DFT results

Q: What does DD-PBE0 give for an interstitial O2 molecule in amorphous In-Ga-Zn oxide (In:Ga:Zn = 1:3:6) (at a site beside a void where it rests at charge 0 as a triplet O2 molecule, with O bonded to Zn at 2.32 Å, and O bonded to no metal) (remark: a learned potential made the glass; not checked against measurements, and a related check on crystals missed; one site in one model)?
A: The (0/-) charge transition level below the CBM is 1.65 eV.

Task: estimate the DD-PBE0 on HSE06 geometries result for B on Si's site next to P on Si's site in alpha-quartz SiO2 [P3221] (charge -1, spin 1/2, about C1 symmetry, nucleus: O with 1 Si at 1.60 Å and 1 P at 1.75 Å, 1.75 Å from the atom with the most spin) (remark: this charge is never the stable one).
Answer: ¹⁷O isotropic hyperfine coupling constant -194 MHz, electron–nuclear dipolar coupling constant T for ¹⁷O (A∥ = A_iso + 2T) -28.4 MHz, oxygen-17 quadrupole coupling constant (QCC) -6.37 MHz and spin density integrated over the atom's Voronoi cell 0.181 electrons

Q: What does r2SCAN meta-GGA give for Cd on Ni's site in MnP-type NiSi [Pnma] (remark: not checked against measurements)?
A: The lowest principal elastic dipole moment (positive sign: defect expands the lattice) is 12.1 eV, the intermediate eigenvalue of the elastic dipole tensor (positive for lattice expansion) is 16.4 eV and the highest principal component of the elastic dipole tensor, P_max (positive for expansion of the host) is 16.5 eV.

Task: estimate the ωB97M(2)//PBE0-D3(BJ) result for the gas-phase reaction P(OiPr)3 → P(OH)(OiPr)2 + propene (remark: not checked against measurements).
Answer: ΔH^‡(298 K), single step 240.1 kJ mol⁻¹

Q: What does rev-vdW-DF2 give for BH2* dissociation to BH* + H* at the (110) surface of tungsten (remark: not checked against measurements)?
A: The energy of reaction with all species adsorbed separately is -0.02 eV.

Q: What does LAK give for rhodium silicide (Rh5Si3) [Pbam] (crystal structure from r2SCAN, cell edges c, a, b in order of increasing length)?
A: The resistivity–mean free path product for transport along a, constant-λ approximation is 16.4 ×10⁻¹⁶ Ω m², the ρ₀λ product along b (constant mean free path approximation) is 27.5 ×10⁻¹⁶ Ω m², the product of bulk resistivity and electron mean free path for current along c, with constant mean free path is 16.1 ×10⁻¹⁶ Ω m² and the ρλ product (constant mean free path, from the direction-averaged conductivity) is 18.8 ×10⁻¹⁶ Ω m².

Q: What does harmonic transition-state theory on rev-vdW-DF2 give for the reaction CHCHO* → HCO* + CH* on Rh(211) (remark: this method missed its lab check on barriers)?
A: The base-10 logarithm of the forward reaction rate constant in s⁻¹ at 200 °C is 4.6, the base-10 logarithm of the forward reaction rate constant in s⁻¹ at 300 °C is 6.0, the base-10 logarithm of the forward reaction rate constant in s⁻¹ at 400 °C is 7.0 and the lg(k_rev/s⁻¹) at 300 °C, site-normalised, unit coverages is 1.4.

Task: estimate the optB88-vdW//r2SCAN+rVV10 result for the reaction O-[C3H9Si]* + Hf(NMe2)4 → O-Hf(NMe2)3* + [C3H9Si]NMe2 (Hf(NMe2)4 = tetrakis(dimethylamido)hafnium) at a full inhibitor layer of (dimethylamino)trimethylsilane (bound by SiMe3(NMe2) + H* → SiC3H9* + C2H7N; 2.5 per nm²) on amorphous RuO2 film on Ru(0001) bearing 3.8 OH/nm² (model of the native oxide on Ru) (in-plane cell area 1.57 nm²) (remark: not checked against measurements; a structure isn't fully relaxed; from a constrained structure, not a true saddle; its electronic state is in doubt; one patch of a glass that a learned potential made; the true top may be higher).
Answer: transition-state energy relative to the separated reactants 1.51 eV and activation barrier relative to the adsorbed state 2.43 eV

Q: What does rev-vdW-DF2 give for the surface reaction Al(C2H5)2_ads → Al(C2H5)_ads + C2H5_ads on Al3Ta(110), Al termination (remark: this method puts whole depositions too far uphill)?
A: The energy of reaction with all species adsorbed separately is 0.23 eV.

Task: estimate the r2SCAN meta-GGA result for an H atom (neighbours Zn at 1.71 Å (which has 4 O), In at 1.87 Å (4 O); nearest O at 2.70 and 2.76 Å) at an O vacancy holding two H (charge 0; as two H on metals; the missing O was bonded to 2 In and 2 Zn; nearest metals In at 2.1 Å, Zn at 2.2 Å, Zn at 2.3 Å, In at 2.3 Å and Zn at 3.3 Å) in amorphous In-Zn-O with In:Zn = 2:1 (remark: such values missed their lab check, which had only other elements; a learned potential made the glass).
Answer: ²H C_Q 0.076 MHz and quadrupole asymmetry parameter η 0.09

Q: What does transition-state theory with Eckart tunneling on PW6B95-D3(BJ)//ωB97X-D3(BJ) give for the gas-phase reaction Si(CH3)2(N(CH3)2)2 + HOSiH2OSiH2OH → Si(CH3)2(N(CH3)2)(OSiH2OSiH2OH) + HN(CH3)2 (second reactant: a molecular model of a pair of neighbouring silanols; surface modeled: silica) (remark: not checked against measurements; a proton relay through the neighboring OH wasn't searched, and can be far lower; part of the path wasn't followed, so the barrier may be higher)?
A: The log10 of the bimolecular rate constant in cm³/(molecule·s) at 100 °C (high-pressure limit) is -21.2, the log10 of the bimolecular rate constant in cm³/(molecule·s) at 200 °C (high-pressure limit) is -20.5, the log10 of the bimolecular rate constant in cm³/(molecule·s) at 300 °C (high-pressure limit) is -20.0 and the log10 of the bimolecular rate constant in cm³/(molecule·s) at 400 °C (high-pressure limit) is -19.6.

Task: estimate the ωB97M-V/SMD//B3LYP-D4 result for the second intermediate in the aqueous cleavage of the Zn-O bond of Zn(OH)(H2O)2-OSn(OH)3 (a cluster model of an oxide of In, Ga, Zn or Sn, such as IGZO or ITO) by HF2⁻ (3 further explicit waters, etchant at 1 mol/L, a path on which the metal first binds the new group; at this point: with the bond whole and a new group other than water on the metal).
Answer: WBI(Zn–O_leaving) 0.16, q_IAO(central Zn) 1.58 e and IAO charge on the leaving O -0.99 e

Q: What does r2SCAN meta-GGA give for a Zn atom (neighbours O at 1.84, 1.87 and 1.96 Å; nearest metal Ga at 3.05 Å; 2.42 Å from the defect) at an O vacancy (charge +2; the missing O was bonded to 2 In and 1 Zn; nearest metals In at 1.9 Å, In at 2.3 Å, Zn at 2.4 Å, Ga at 3.4 Å and Ga at 3.5 Å) in amorphous form of InGaZnO4 (remark: such values missed their lab check; a learned potential made the glass; includes a lasting rearrangement of the glass)?
A: The C_Q (e²qQ/h) of ⁶⁷Zn is 52.0 MHz and the quadrupole asymmetry parameter η is 0.39.

Q: What does DFT (PBEsol) give for Ru vacancy migration along the Σ3 [1-10](112) symmetric tilt GB of RuAl (CsCl structure) (remark: not checked against measurements)?
A: The E_seg relative to the same defect in bulk RuAl (negative = bound) is -0.19 eV.

Task: estimate the RPBE on r2SCAN+rVV10 geometries result for one Ir atom on suspended single-layer 1H-WS2 with two adjacent S2 double vacancies, each an empty column (remark: the same calculation in r2SCAN+rVV10 missed its lab check).
Answer: E_sheet + E_free atom − E_sheet+atom at the most stable site 4.72 eV, energy at the penetration transition state, referenced to the free atom -3.08 eV, ΔE at the most stable site, relative to an adatom on the defect-free sheet -2.66 eV and energy of the penetration transition state referenced to the adatom on the pristine sheet -1.02 eV

Q: What does DFT (PBEsol) give for the band of the bend of GeH bonded to Ge and two Si (2 modes per cell) at the reacting site after the step Si2H6(g) → Si2H5* + H* (at two bonded surface atoms (bare Ge and bare Ge)) on Si(110) covered with hydrogen except at the reacting site (1.3 nm² per periodic cell) (remark: the product may have lower forms)?
A: The intensity-weighted mean harmonic frequency is 547 cm-1.

Q: What does HSE06 ΔSCF give for an In atom (bonded to 5 O at 2.08 to 2.24 Å; 6.5 Å into the amorphous InGaZnO4 from the interface) in a stack of amorphous SiO2 on amorphous InGaZnO4 (model 2) (remark: atoms' shifts narrowly missed their lab check; one small model of the interface)?
A: The In 3d BE shift (reference: mean peak position inside the amorphous InGaZnO4 film) is -0.20 eV.

Q: What does r2SCAN+rVV10 give for a full inhibitor layer of pyridine (bound by pyridine → C5H4N* + ½ H2) on clean (111) facet of Cu (1.48 nm² supercell, coverage of 4.7 molecules/nm²) (remark: the full layer is unfavourable at 200 °C and 100 Pa)?
A: The largest opening diameter after removal of the most weakly bound molecule is 2.7 Å, the A_vdW/A_surface, with A_vdW the area covered by the molecules' van der Waals spheres is 0.95, the maximum pinhole diameter is 1.0 Å and the mean thickness of the molecular layer, from the surface to each molecule's top atom is 5.3 Å.

Q: What does RPBE ΔSCF on r2SCAN+rVV10 geometries give for a C atom (bonded to 3 F and C; C-F 1.34 to 1.35 Å, C-C 1.53 Å) of intact adsorbed hexafluoroacetylacetone (enol) on uncovered (111) face of iridium (surface concentration Γ = 0.98 nm⁻²) (remark: its lab check passed, but had no case like this)?
A: The binding energy Eb of the carbon 1s level with respect to the Fermi energy after calibration to one experimental line is 290.73 eV.

Q: What does rev-vdW-DF2 on r2SCAN+rVV10 geometries give for the reaction Si-O + NH3 → Si-NH2 + H-O of one molecule with one Si-O bond in organosilica glass (SiCOH) with Si:CH3 = 3:2 (model composition Si27C18O45H54) (site selected as typical, Si–O distance 1.61 Å, first shell of 4 O for the attacked Si and 2 Si for the leaving O, Si–O–Si = 145°) (remark: not checked against measurements; the glass is a bond-switching model)?
A: The reactant complex energy with respect to the isolated molecule and the empty glass is -0.31 eV.

Q: What does optB86b-vdW on r2SCAN geometries give for Ag migration by the vacancy mechanism in TaC [Fm-3m] (on Ta's site, paired with a vacancy of Ta, rich limits set by the pure elements or spontaneous vacancies, ignoring other compounds) (remark: the same calculation in r2SCAN missed its lab check; diffusion in real samples may be far faster)?
A: The Ea for diffusion, equilibrium cv, Ta-rich is 7.69 eV and the Ea for diffusion, equilibrium cv, C-rich is 7.09 eV.

Q: What does r2SCAN meta-GGA give for L21 Ni2ZrIn (r2SCAN-optimized geometry)?
A: The ballistic conductance per unit area across the (001) plane is 0.644 ×10¹⁵ S/m², the ballistic conductance per unit area across the (110) plane is 0.700 ×10¹⁵ S/m² and the ballistic conductance per unit area across the (111) plane is 0.752 ×10¹⁵ S/m².

Task: estimate the ωB97M-V//ωB97X-D3(BJ) result for gaseous SnH2(OMe)⁻ (anion of: dihydrido(methoxo)tin).
Answer: ground-state spin multiplicity (2S + 1) 1

Q: What does PW6B95-D3(BJ)//ωB97X-D3(BJ) give for the gas-phase reaction HCl + cyclo[CH2SiH2CH2SiH2] → CH3SiH2CH2SiH2Cl (second reactant: a molecular model of a carbosilane ring of two Si; surface modeled: a low-k organosilicate) (remark: not checked against measurements)?
A: The H(TS) − H(separated reactants) at 298 K on the singlet (S = 0) surface is 104.5 kJ mol⁻¹.